DFT results

DFT-r2SCAN predicts that Ca<sub>2</sub>LaNbO<sub>6</sub> (R3) (under 4 GPa pressure) has a softest optical mode frequency at q = 0 (negative if unstable) of 136.7 1/cm, an average electronic part of the relative permittivity of 4.191, a static refractive index n(0) averaged over directions of 2.047 and an extraordinary minus ordinary refractive index of -0.054.
DFT-r2SCAN predicts that Cd4Hg2Se2TeS3 (C2) (at 2 GPa) (remark: without LO-TO splitting) has a highest-frequency Γ mode without LO–TO splitting of 284 1/cm.
BEEF-vdW gives MgCdS2 (I41/amd) a volume of 19.7 Å^3/atom.
TASK gives Ba2RhVO6 (Fm-3m) a computed band gap E<sub>g</sub> of 0.51 eV.
HSE06+D3 predicts that ZrS<sub>3</sub> (P2<sub>1</sub>/m) has a volume of 21.1 Å^3/atom.
DFT-r2SCAN gives Ga<sub>3</sub>PSb<sub>2</sub> (Pmm2) a softest optical mode frequency at q = 0 (negative if unstable) of 48.87 1/cm, an isotropic average of the lattice thermal conductivity tensor at 300 K of 16.80 W/m·K and a directionally averaged lattice thermal conductivity at 300 K without isotope scattering of 17.15 W/m·K.
SevenNet-l3i5 (machine-learned potential) predicts that Pt<sub>2</sub>Cd<sub>2</sub>SSe<sub>3</sub> (R3m) has an enthalpy of formation of -0.25 eV/atom.
DFT-PBEsol gives Ti<sub>3</sub>W<sub>5</sub> (Pmm2) a volume of 15.9 Å^3/atom.
DFT-r2SCAN predicts that Sc<sub>4</sub>RuCo (I422) has an electronic density of states near the Fermi level (within about 0.2 eV) of 0.914 states/eV per atom.
DFT-PBEsol gives NaBrF<sub>2</sub> (P6<sub>3</sub>/mmc) (under 8 GPa pressure) a volume of 15.1 Å^3/atom.
SG4 gives ZnLa<sub>3</sub>O (Pm-3m) (remark: doubtful) an electronic density of states near the Fermi level (within about 0.2 eV) of 0.634 states/eV per atom.
DFT-r2SCAN predicts that TaNbAl<sub>4</sub> (F-43m) has an enthalpy of formation of -0.29 eV/atom.